Computed values

Within HSE06 hybrid DFT, the (100) surface of Cs3AgF4 [Immm] (4.0 Å film) is found to have a calculated minimum vertical band gap of 3.683 eV.
A sheet of LiScI4 [C2/m] (2 layers) was studied in sX-LDA, where its calculated minimum vertical band gap equals 2.352 eV.
Within HISS, the (010) face of RbKSe5 [#8] (21.0 Å thick) is found to have a calculated minimum vertical band gap of 2.025 eV.
Within DFT (PBEsol), the (001) face of KNO2 [#14] (10.1 Å thick) is found to have a calculated minimum vertical band gap of 2.545 eV.
Within HSE06 hybrid DFT, the (010) face of In2Ga3As3Sb2 [#8] (6.4 Å thick) is found to have a calculated minimum vertical band gap of 1.153 eV.
The (001) face of K2HgCl4 [#12] (20.6 Å thick) was studied in HSEsol, where its calculated minimum vertical band gap equals 4.041 eV.
A film with its surfaces parallel to the (110) planes of Tl5BiTe4 (~9 Å thick, indexed on the ordered crystal's axes) was studied in DFT (PBEsol), where its calculated minimum vertical band gap equals 0.923 eV.
B3N2P [#119] was studied in HISS, where its calculated minimum vertical band gap equals 3.147 eV.